According to r²SCAN0, MgHg7S2Te6 (space group Pm) (remark: doubtful: it includes the strain energy of another functional's geometry) has an enthalpy of mixing ΔH_mix from the R3m end members Mg4STe3 and Hg4STe3 of -25.82 meV/atom.